DFT results

According to DFT-PBEsol, a neutral Zn-on-Ag antisite (Zn_Ag) (site 5 of 5) in Ag12 Sn1 Zn3 in P4/mmm (32-atom cell) has a N(E) within ~0.4 eV of E_F of 0.279 states/eV per atom.

According to DFT-PBEsol, W at the Ti position (W_Ti) (site 1 of 4) in C1 N4 Ti8 in P-4m2 (1 in 16) has a N(E) within ~0.4 eV of E_F of 0.546 states/eV per atom.